First-principles data

GGA-PBE predicts that löllingite-type ruthenium diarsenide(100) (5.5 Å thick layer) has a work function Φ of 4.73 eV.